Computed values

Calculations on YGe2 (space group I4_1/amd) with r²SCAN yield a V/N of 22 Å3/atom.

With GGA-PBEsol, we obtain for Pb2HgSnTe4 (space group P2/m) a bulk modulus K of 47 GPa.

Calculations on Mg5HgO6 (space group C2/m) with GGA-PBEsol yield a mh* (harmonic average over directions) of 1.143 m0.

With GW (G₀W₀@r2SCAN), we obtain for Te2SeSO8 (space group Cm) (+1% strain applied along the [010] axis) a calculated electronic band gap of 4.5 eV.

Calculations on HfAl8 (space group I4/mmm) with LDA+SOC yield a near-Fermi-level density of states (DOS, window half-width ≈ 0.2 eV) of 0.464 states/eV per atom.

With GGA-PBEsol, we obtain for ZrMoSi (space group Pnma) (ε_biax = +1.5% in the (001) plane) a near-Fermi-level density of states (DOS, window half-width ≈ 0.4 eV) of 0.479 states/eV per atom, an elastic strain energy of 8.161 meV atom⁻¹ and a mean in-plane stress σ∥ (positive = tensile) of 5.302 GPa.

Calculations on YHfSb (space group P4/nmm) with r²SCAN yield a V/N of 25 Å3/atom.

With GGA-PBEsol, we obtain for mu-Ta7Co6 (under an applied pressure of 3 GPa) a near-Fermi-level density of states (DOS, window half-width ≈ 0.4 eV) of 1.016 states/eV per atom.